HSE gives Sc2LaCu [P4mm] a mean density of states in a window of roughly ±0.2 eV centred on EF of 0.626 states/eV per atom, a spin polarisation near the Fermi level of -10.74 % and a maximum atom-resolved spin moment of 0.608 μB.
r²SCAN predicts that AlBNP [Pmm2] has a mean density of states in a window of roughly ±0.2 eV centred on EF of 0.150 states/eV per atom and a mean Fermi velocity ⟨vF⟩ of 8.857 10⁵ m/s.
DFT-LDA predicts that CaScCu2Si2 [P-3m1] (on the lattice of CaScCu2Ga2) has a mean density of states in a window of roughly ±0.2 eV centred on EF of 0.340 states/eV per atom.
MS-PBEl gives ordered CaHf0.5Zr0.5Sb2 [P2/m] a mean density of states in a window of roughly ±0.2 eV centred on EF of 0.222 states/eV per atom.
GGA-PBEsol predicts that MgHf3P4 [Pm-3m] has a mean density of states in a window of roughly ±0.2 eV centred on EF of 0.275 states/eV per atom.
MS1 gives BePb2SSe2 [P-3m1] a mean density of states in a window of roughly ±0.2 eV centred on EF of 0.053 states/eV per atom.
optB88-vdW gives HfTiZnCu [P4mm] (in the unit cell of HfTiAuCu) a mean density of states in a window of roughly ±0.2 eV centred on EF of 0.431 states/eV per atom and a mean Fermi velocity ⟨vF⟩ of 4.190 10⁵ m/s.
SCAN predicts that SrLaAu2P2 [P-3m1] has a mean density of states in a window of roughly ±0.2 eV centred on EF of 0.336 states/eV per atom.
GGA-PBEsol gives ordered In0.5Al1.5NAs [P3m1] (pressure: 20 GPa) a mean density of states in a window of roughly ±0.2 eV centred on EF of 0.101 states/eV per atom.
PBEsol+SOC gives MoPt2-type VPt2 [Immm] a mean density of states in a window of roughly ±0.2 eV centred on EF of 0.704 states/eV per atom.
rVV10 predicts that BiGa3Se6 [Pm] has a mean density of states in a window of roughly ±0.2 eV centred on EF of 0.118 states/eV per atom.
r²SCAN+D3(BJ)-ATM predicts that LaAuCdGe2 [I-4m2] has a mean density of states in a window of roughly ±0.2 eV centred on EF of 0.459 states/eV per atom.